First-principles data

r2SCAN meta-GGA predicts that neutral antisite indium on the selenium sublattice (In_Se) (next to 2 Cr and 2 In) in Cr1 In2 Se4 (space group Imma) (supercell size: 28 atoms, reference: pure elements) has a formation energy of 2.11 eV. SG4 predicts that a (100)-oriented Cl4 Cs2 O2 Os1 surface (space group I4/mmm) (14.4 Å thin film) has an electron affinity of 4.03 eV. PET-OMat-S (machine-learned potential) gives Ba3 Mo1 O6 (space group C2/m) a lowest optical phonon at the zone centre (negative if imaginary) of 64.68 cm⁻¹. HSE06 hybrid DFT predicts that fcc Ir has a density of states within about 0.4 eV of the Fermi level of 0.706 states/eV per atom. DFT (PBEsol) gives C2 Ca1 Ru2 (space group I4/mmm) an elastic constant C33 of 132.1 GPa, an elastic constant C44 of 22.49 GPa and a Poisson's ratio (Hill average) of 0.285. r2SCAN meta-GGA gives Al1 Ba12 Zn2 (space group I4/m) a density of states within about 0.4 eV of the Fermi level of 1.091 states/eV per atom and an energy of mixing from Ba4Al and Ba4Zn in the I4/m structure of -2.184 meV/atom. HSE06 hybrid DFT gives Ag1 Au3 (space group Cmmm) a calculated band gap of 0.00 eV. r2SCAN meta-GGA gives a neutral B interstitial in MgPt5Ag2 (space group C2/m) (32-atom cell, from the pure elements) a formation energy of -0.72 eV. DFT (PBEsol) gives CoMoP2 (space group P63/mmc) a density of states within about 0.4 eV of the Fermi level of 0.399 states/eV per atom. DFT (PBEsol) predicts that tin substituting for aluminum (Sn_Al) (site 1 of 2) in Al2 Se6 Zn3 (space group R3) (1 in every 8 substituted) (remark: doubtful: the moment doesn't fit the electron count, so bands are partly filled on this k-mesh) has a net spin moment of the cell of 0.750 μB and a largest spin moment on one atom of 0.128 μB. vdW-DF-cx predicts that iridium substituting for zinc (Ir_Zn) (site 1 of 3) in tetragonal Zn₃P₂ (1 in every 24 substituted) (remark: doubtful: it includes the strain energy of another functional's geometry) has a substitution energy of 1.04 eV. r2SCAN meta-GGA gives As1 Co3 O8 (space group R-3m) a lattice constant a of 5.588 Å and a lattice constant c of 13.68 Å. sX-LDA gives an ultrathin sheet of Mo4 S5 Se2 Te1 (remark: doubtful) an ionization potential of 5.83 eV. HSE06 hybrid DFT gives titanium substituting for lanthanum (Ti_La) in Fe1 La2 O6 Zn1 (space group R-3) (1 in every 8 substituted) (remark: doubtful: the cells may differ in a second way, such as a distortion that only some of them made, so their differences needn't come from the stated change) a density of states within about 0.4 eV of the Fermi level of 0.006 states/eV per atom. DFT (PBEsol) gives a (110)-oriented ordered PdIn₀.₅Ga₀.₅ surface (space group P4/mmm) (8.7 Å thin film) a work function of 4.60 eV. r2SCAN meta-GGA gives a (001)-oriented Ni3 Ru4 surface (space group C2/m) (15.2 Å thin film) a surface energy of 2.76 J/m2. r2SCAN meta-GGA gives a neutral vacancy on the calcium sublattice (V_Ca) (8-fold site) in Ca3 Ga3 Si1 (space group P-1) (28 atoms/cell) a density of states within about 0.4 eV of the Fermi level of 0.452 states/eV per atom. vdW-DF3-opt1 gives Al2 Pb1 Sn1 Ti12 (space group P3m1) (remark: doubtful: it includes the strain energy of another functional's geometry) a formation energy of -0.24 eV/atom. HSE06 hybrid DFT predicts that a (010)-oriented Ge1 In1 La2 surface (space group Amm2) (6.9 Å thin film) (remark: doubtful: the cell's symmetry or starting geometry may have kept it from a lower structure) has a density of states within about 0.2 eV of the Fermi level of 1.144 states/eV per atom. r2SCAN meta-GGA gives a neutral vacancy on the gallium sublattice (V_Ga) (site 2 of 3) in Al2 Ga3 N2 P3 (space group Cm) (30 atoms/cell) a largest shift of a host atom of 0.387 Å. r2SCAN meta-GGA gives a (11-20)-oriented Al2 As5 B2 In1 surface (space group R3m) (5.7 Å thin film) an electron affinity of 4.25 eV. r2SCAN meta-GGA gives a neutral vacancy on the aluminum sublattice (V_Al) (next to 2 As and 2 Sb) in Al3 As3 In1 Sb1 (space group Amm2) (32 atoms/cell) a mean outward shift of the defect site's first shell of neighbours of -0.232 Å and a largest shift of a host atom of 0.424 Å. DFT-LDA predicts that Ir8Te5S7 (space group P1) (remark: doubtful: it includes the strain energy of another functional's geometry) has an energy of mixing from Ir2S3 and Ir2Te3 in the Pbcn structure of 210.3 meV/atom. HSE12 gives Fe3 Li4 Nb1 O12 (space group P2) (remark: not the ground state) a calculated widest gap near the Fermi level of 1.360 eV, a calculated gap between filled and empty levels of 1.360 eV and a largest spin moment on one atom of 2.882 μB. r2SCAN meta-GGA gives Ca1 Co2 N2 (space group I4/mcm) a volume of 13.7 Å³/atom. HSE06 hybrid DFT predicts that the (100) surface of Lu4Hf3O12 (space group P-1) (12.0 Å film) has a mean distance to the nearest neighbour of 2.061 Å, a distance between the film's outermost nuclei of 10.94 Å and a shortest distance between two atoms of 1.917 Å. DFT (PBEsol) gives Cd substituting for Si in B20 CoSi (space group P213) (1 in 16) (remark: doubtful) a substitution energy of 3.20 eV. HSE12 predicts that a (11-20)-oriented Mo2 N4 Ti1 V1 surface (space group P-6m2) (5.6 Å thin film) (remark: doubtful) has an electron affinity of 3.68 eV. HSE06 hybrid DFT gives a (010)-oriented C6 Nb2 Sc3 Ta1 surface (space group C2/m) (14.3 Å thin film) a calculated band gap of 0.00 eV. DFT (PBEsol) gives sodium substituting for zirconium (Na_Zr) in S1 Zr1 (space group P4/nmm) (1 in every 16 substituted) a substitution energy of 0.63 eV. DFT (PBEsol) predicts that a (001)-oriented In4 Pd1 surface (space group P4/nbm) (17.4 Å thin film) has a surface energy of 0.55 J/m2. MACE-MPA-0 (machine-learned potential) gives neutral antisite zinc on the nickel sublattice (Zn_Ni) in Ni4 Sc1 Zn1 (space group F-43m) (supercell size: 24 atoms, reference: pure elements) a formation energy of -0.04 eV.